- Pt4Al3GaGe4 (P-43m): HSE06 ΔE_mix vs. F-43m PtAlGe and F-43m PtGaGe -0.328 meV per atom